Computed values

SbGaSe₂Te in Pm; DFT-LDA; N(E) within ~0.4 eV of EF 0.312 states/eV per atom